First-principles data

HSE06 with spin–orbit coupling predicts that the CdTe/MgSe$_{0.3125}$Te$_{0.6875}$ interface grown on CdTe(110) has a conduction band discontinuity ΔE$_c$ (positive if higher in MgSe$_{0.3125}$Te$_{0.6875}$) of 0.507 eV, a calculated energy gap of CdTe of 1.27 eV and a calculated energy gap of MgSe$_{0.3125}$Te$_{0.6875}$ of 2.30 eV. HSE06 with spin–orbit coupling gives InAs0.875Sb0.125/In0.125Al0.875As0.375Sb0.625 on GaSb(001) a conduction band discontinuity ΔE$_c$ (positive if higher in In$_{0.125}$Al$_{0.875}$As$_{0.375}$Sb$_{0.625}$) of 1.22 eV, a valence band discontinuity ΔE$_v$ (positive if higher in InAs$_{0.875}$Sb$_{0.125}$) of 0.0395 eV, a calculated energy gap of InAs$_{0.875}$Sb$_{0.125}$ of 0.135 eV and a calculated energy gap of In$_{0.125}$Al$_{0.875}$As$_{0.375}$Sb$_{0.625}$ of 1.39 eV. HSE06 with spin–orbit coupling predicts that In0.8125Al0.125Ga0.0625As/In0.25Al0.75As0.25Sb0.75 on In0.875Al0.125As(001) has a conduction band discontinuity ΔE$_c$ (positive if higher in In$_{0.25}$Al$_{0.75}$As$_{0.25}$Sb$_{0.75}$) of 1.18 eV, a valence band discontinuity ΔE$_v$ (positive if higher in In$_{0.8125}$Al$_{0.125}$Ga$_{0.0625}$As) of -0.338 eV, a calculated energy gap of In$_{0.8125}$Al$_{0.125}$Ga$_{0.0625}$As of 0.559 eV and a calculated energy gap of In$_{0.25}$Al$_{0.75}$As$_{0.25}$Sb$_{0.75}$ of 1.40 eV. HSE06 with spin–orbit coupling gives CdTe/Zn0.4375Mg0.5625Te on CdTe(001) a conduction band discontinuity ΔE$_c$ (positive if higher in Zn$_{0.4375}$Mg$_{0.5625}$Te) of 0.699 eV, a valence band discontinuity ΔE$_v$ (positive if higher in CdTe) of 0.255 eV, a calculated energy gap of CdTe of 1.27 eV and a calculated energy gap of Zn$_{0.4375}$Mg$_{0.5625}$Te of 2.22 eV. HSE06 with spin–orbit coupling gives the Zn$_{0.25}$Cd$_{0.75}$Se/Zn$_{0.25}$Mg$_{0.75}$Se interface grown on InP(001) a conduction band discontinuity ΔE$_c$ (positive if higher in Zn$_{0.25}$Mg$_{0.75}$Se) of 0.923 eV, a valence band discontinuity ΔE$_v$ (positive if higher in Zn$_{0.25}$Cd$_{0.75}$Se) of 0.679 eV, a calculated energy gap of Zn$_{0.25}$Cd$_{0.75}$Se of 1.51 eV and a calculated energy gap of Zn$_{0.25}$Mg$_{0.75}$Se of 3.11 eV. HSE06 with spin–orbit coupling predicts that the GaAs/ZnSe$_{0.75}$Te$_{0.25}$ interface grown on In$_{0.3125}$Ga$_{0.6875}$As(110) (remark: this method failed a lab check: barrier for electrons) has a conduction band discontinuity ΔE$_c$ (positive if higher in ZnSe$_{0.75}$Te$_{0.25}$) of 0.396 eV. HSE06 with spin–orbit coupling predicts that the In$_{0.6875}$Ga$_{0.3125}$As/In$_{0.1875}$Al$_{0.8125}$As$_{0.6875}$Sb$_{0.3125}$ interface grown on In$_{0.9375}$Ga$_{0.0625}$P(001) has a conduction band discontinuity ΔE$_c$ (positive if higher in In$_{0.1875}$Al$_{0.8125}$As$_{0.6875}$Sb$_{0.3125}$) of 1.05 eV, a valence band discontinuity ΔE$_v$ (positive if higher in In$_{0.6875}$Ga$_{0.3125}$As) of 0.0795 eV, a calculated energy gap of In$_{0.6875}$Ga$_{0.3125}$As of 0.485 eV and a calculated energy gap of In$_{0.1875}$Al$_{0.8125}$As$_{0.6875}$Sb$_{0.3125}$ of 1.61 eV. HSE06 with spin–orbit coupling predicts that the In$_{0.75}$Ga$_{0.25}$As/In$_{0.5625}$Al$_{0.4375}$P interface grown on InP(001) has a conduction band discontinuity ΔE$_c$ (positive if higher in In$_{0.5625}$Al$_{0.4375}$P) of 0.815 eV, a valence band discontinuity ΔE$_v$ (positive if higher in In$_{0.75}$Ga$_{0.25}$As) of 0.575 eV, a calculated energy gap of In$_{0.75}$Ga$_{0.25}$As of 0.448 eV and a calculated energy gap of In$_{0.5625}$Al$_{0.4375}$P of 1.84 eV. HSE06 with spin–orbit coupling predicts that Si0.125Ge0.875/Si on Si(001) has a conduction band discontinuity ΔE$_c$ (positive if higher in Si) of -0.329 eV, a valence band discontinuity ΔE$_v$ (positive if higher in Si$_{0.125}$Ge$_{0.875}$) of 0.918 eV, a calculated energy gap of Si$_{0.125}$Ge$_{0.875}$ of 0.534 eV and a calculated energy gap of Si of 1.12 eV. a dielectric-dependent hybrid with spin–orbit coupling predicts that the NaNb$_{0.75}$Sb$_{0.25}$O$_3$/NaSbO$_3$ interface grown on SrTiO$_3$(001) (remark: this method failed a lab check: barrier for electrons) has a conduction band discontinuity ΔE$_c$ (positive if higher in NaSbO$_3$) of -0.847 eV. a dielectric-dependent hybrid with spin–orbit coupling gives PbTiO3/CaSnO3 on LaAl0.25Sc0.75O3(001) (remark: this method failed a lab check: barrier for electrons) a conduction band discontinuity ΔE$_c$ (positive if higher in CaSnO$_3$) of 0.597 eV. HSE06 with spin–orbit coupling predicts that the GaAs$_{0.6875}$Sb$_{0.3125}$/In$_{0.125}$Al$_{0.875}$As interface grown on AlAs$_{0.875}$Sb$_{0.125}$(001) has a conduction band discontinuity ΔE$_c$ (positive if higher in In$_{0.125}$Al$_{0.875}$As) of 0.207 eV, a valence band discontinuity ΔE$_v$ (positive if higher in GaAs$_{0.6875}$Sb$_{0.3125}$) of 0.863 eV, a calculated energy gap of GaAs$_{0.6875}$Sb$_{0.3125}$ of 0.862 eV and a calculated energy gap of In$_{0.125}$Al$_{0.875}$As of 1.93 eV. HSE06 with spin–orbit coupling predicts that the In$_{0.25}$Ga$_{0.75}$As/In$_{0.375}$Al$_{0.625}$As interface grown on In$_{0.25}$Ga$_{0.75}$As(001) has a conduction band discontinuity ΔE$_c$ (positive if higher in In$_{0.375}$Al$_{0.625}$As) of 0.583 eV, a valence band discontinuity ΔE$_v$ (positive if higher in In$_{0.25}$Ga$_{0.75}$As) of 0.292 eV, a calculated energy gap of In$_{0.25}$Ga$_{0.75}$As of 0.883 eV and a calculated energy gap of In$_{0.375}$Al$_{0.625}$As of 1.76 eV. HSE06 with spin–orbit coupling predicts that the Si$_{0.59375}$Ge$_{0.40625}$/Si interface grown on Si$_{0.75}$Ge$_{0.25}$(001) has a conduction band discontinuity ΔE$_c$ (positive if higher in Si) of -0.296 eV, a valence band discontinuity ΔE$_v$ (positive if higher in Si$_{0.59375}$Ge$_{0.40625}$) of 0.306 eV, a calculated energy gap of Si$_{0.59375}$Ge$_{0.40625}$ of 0.951 eV and a calculated energy gap of Si of 0.961 eV. HSE06 with spin–orbit coupling predicts that Al0.625Ga0.375N/Al0.75Ga0.25N on GaN(0001) has a conduction band discontinuity ΔE$_c$ (positive if higher in Al$_{0.75}$Ga$_{0.25}$N) of 0.173 eV, a calculated energy gap of Al$_{0.625}$Ga$_{0.375}$N of 4.31 eV and a calculated energy gap of Al$_{0.75}$Ga$_{0.25}$N of 4.54 eV. HSE06 with spin–orbit coupling gives the In$_{0.75}$Ga$_{0.25}$As/In$_{0.8125}$Al$_{0.1875}$As interface grown on InP(001) a conduction band discontinuity ΔE$_c$ (positive if higher in In$_{0.8125}$Al$_{0.1875}$As) of 0.220 eV, a valence band discontinuity ΔE$_v$ (positive if higher in In$_{0.75}$Ga$_{0.25}$As) of 0.0831 eV, a calculated energy gap of In$_{0.75}$Ga$_{0.25}$As of 0.448 eV and a calculated energy gap of In$_{0.8125}$Al$_{0.1875}$As of 0.751 eV.